Calculated properties

Crystal & Space group & Method & Remark & ω_max(Γ) [cm⁻¹] \\
\hline
orthorhombic RuNbO4 & Cmmm, no. 65 & SevenNet-0 (machine-learned potential) & without LO-TO splitting & 618 \\
orthorhombic Zn5S3SeTe & Imm2, no. 44 & Stillinger-Weber (force field) & without LO-TO splitting & 446 \\